Calculated properties

Task: estimate the strained cells' stresses (r²SCAN+rVV10) result for ZnSb₂ (P4₁2₁2) (temperature: 600, carriers: electrons, doping: 19).
Answer: longitudinal elastic modulus (AMSET input) 80 GPa

Task: estimate the DFT-r2SCAN result for the (201) surface of Ba2Te7O16 (C2).
Answer: surface energy γ 0.40 J m-2

Task: estimate the DFT-r2SCAN result for the Y₄Tc₆RuRh (101̄0) surface (P3̄m1).
Answer: vacuum work function 2.99 eV

Task: estimate the DFT-HSE06 result for α-AgGaO2 (R-3m).
Answer: calculated direct gap Eg^dir 3.45 eV, calculated Eg (with SOC) 2.02 eV, ρ 7.23 g/cc and energy above the convex hull of competing phases -36 meV atom⁻¹
When AgGaO2 (R-3m) is measured, the band gap is 2.38 eV (α, delafossite). When AgGaO2 (β, cristobalite structure, Pna21) is measured, the band gap is 2.18 eV.

Q: What does DFT-r2SCAN give for Y₄NbN₅ (C2/m)?
A: The photon-energy span of the optically clear window above the lowest-lying plasmon mode is 0.00 eV, the energy width of the hyperbolic regime is 0.00 eV, the metric chroma (C*) is 20, the color coordinate L* is 48, the redness (a*) is 18 and the colour coordinate b* is -8.

Task: estimate the r²SCAN+rVV10 result for Hf3TeSe2 (P-62m).
Answer: volume per atom 20.5 A^3/atom

Q: What does DFT-r2SCAN give for the (012) surface of AlNbO3 (Pca21) (remark: may be polar)?
A: The surface energy γ is 1.66 J m-2.

Task: estimate the DFT-r2SCAN result for Ni4Be4P (R3m).
Answer: modulus of rigidity (G) 94.9 GPa and Young's modulus of elasticity 242 GPa

Q: What does DFT-r2SCAN give for the (111) surface of Ca6ZrO8 (Fm-3m)?
A: The surface energy γ is 1.58 J m-2.

Task: estimate the DFT-r2SCAN result for MnCd₂In₄Pb₂ (P1̄).
Answer: K0 47 GPa

Task: estimate the DFT-r2SCAN result for Ba₂La₄Mg₃HfTa₂O₁₈ (P2₁/c).
Answer: net spin moment 0.00 μ_B/atom

Q: What does DFT-r2SCAN give for Cr₅PoTe₄ (I4/m)?
A: The ρ is 6.76 g/cc, the energy above the convex hull of competing phases is 54 meV atom⁻¹, the energy of cohesion is 3.17 eV per atom and the total density of states (TDOS) at EF is 0.36 per eV per atom.

Q: What does r²SCAN+rVV10 give for KSnAsTe (P4/mbm)?
A: The formation energy per atom is -0.52 eV per atom.

Q: What does DFT-r2SCAN give for GaMo₂ReO₈ (Cm)?
A: The volume per atom is 10.6 A^3/atom.

Q: What does r²SCAN+U give for Mg₄NiO₅ (I4/mmm)?
A: The formation energy per atom is -2.69 eV per atom.

Q: What does DFT-r2SCAN give for NiCu₅Be₇ (R3m)?
A: The K0 is 154 GPa.

Q: What does r²SCAN+rVV10 give for TiRuSi2Se6 (R3)?
A: The net spin moment is 0.00 μ_B/atom.

Q: What does DFT-HSE06 give for Ba₂LaAs₂Cl (P3̄m1)?
A: The formation energy per atom is -1.84 eV per atom.

Task: estimate the DFT-r2SCAN result for Cu4Zn5Al (R-3m).
Answer: formation energy per atom -0.12 eV per atom

Q: What does DFT-HSE06 give for tetragonal ZnF₂?
A: The calculated direct gap Eg^dir is 6.17 eV.
When it is measured, the band gap is 7.0 eV.

Q: What does DFT-r2SCAN give for ordered Mg₀.₇₅Zn₀.₂₅O (Pm3̄m) (temperature: 300, grain: 20)?
A: The largest eigenvalue of κ_lat (r2SCAN, phonon BTE, T = 300 K) is 23.00 W m⁻¹ K⁻¹, the isotopically pure average lattice thermal conductivity at room temperature (r2SCAN, BTE) is 23.87 W m⁻¹ K⁻¹, the 4ph scattering rate Γ_4ph normalised by the total rate for heat-carrying modes at room temperature (BTE with r2SCAN force constants) is 8.9 %, the phonon mean free path at which the normalized cumulative κL reaches 0.5 (BTE with r2SCAN, T = 300 K) is 146.8 nm, the lattice contribution to the thermal conductivity along a at room temperature (Boltzmann transport, r2SCAN functional) is 23.00 W m⁻¹ K⁻¹ and the BTE-calculated b-direction phonon thermal conductivity κph at room temperature in r2SCAN is 23.00 W m⁻¹ K⁻¹.

Q: What does DFT-r2SCAN give for YAl7N8 (Cm)?
A: The net spin moment is 0.00 μ_B/atom.

Q: What does r²SCAN with the gap of HSE06, with independent particles give for SrLa5BiSe7 (P1)?
A: The thin-film extinction coefficient (k) at λ = 248 nm is 1.92 and the index of refraction of the film at 248 nm is 2.60.

Q: What does G₀W₀@r²SCAN, with spin-orbit coupling where it matters, at 300 K give for andalusite-type Al₂GeO₅?
A: The p-type DOS effective mass md* at the G₀W₀ level is 3.71 mₑ.

Task: estimate the r²SCAN+rVV10 result for NOF (Pnma).
Answer: K0 9 GPa

Q: What does DFT-r2SCAN give for PtCu7 (Fm-3m)?
A: The modulus of rigidity (G) is 67 GPa and the Young's modulus of elasticity is 178 GPa.

Q: What does DFT-r2SCAN give for Ba2NiO4 (I4/mmm)?
A: The ρ is 6.48 g/cc, the energy above the convex hull of competing phases is 100 meV atom⁻¹, the energy of cohesion is 4.96 eV per atom and the total density of states (TDOS) at EF is 0.65 per eV per atom.

Q: What does PBE0 give for Lu₄HfO₈ (Cmc2₁)?
A: The net spin moment is 0.00 μ_B/atom.

Q: What does DFT-r2SCAN give for BiSn₄PTe₄ (R3m)?
A: The volume per atom is 30.8 A^3/atom.

Q: What does r²SCAN+rVV10 give for (Se₄S₂)(Se₆)₂ (P1̄)?
A: The lattice contribution to the thermal conductivity along a at room temperature (Boltzmann transport, r2SCAN functional) is 1.01 W m⁻¹ K⁻¹, the BTE-calculated b-direction phonon thermal conductivity κph at room temperature in r2SCAN is 1.03 W m⁻¹ K⁻¹, the κph ∥ c (300 K, BTE, r2SCAN) is 0.41 W m⁻¹ K⁻¹, the phonon mean free path at which the normalized cumulative κL reaches 0.5 (BTE with r2SCAN, T = 300 K) is 10.8 nm, the isotopically pure average lattice thermal conductivity at room temperature (r2SCAN, BTE) is 0.83 W m⁻¹ K⁻¹ and the 4ph scattering rate Γ_4ph normalised by the total rate for heat-carrying modes at room temperature (BTE with r2SCAN force constants) is 7.6 %.

Task: estimate the r²SCAN+rVV10 result for K₂RuOsO₆ (R3).
Answer: ρ 5.34 g/cc, energy above the convex hull of competing phases 53 meV atom⁻¹ and energy of cohesion 4.86 eV per atom

Q: What does DFT-r2SCAN give for CaGeP₂S₆ (P1)?
A: The formation energy per atom is -0.72 eV per atom.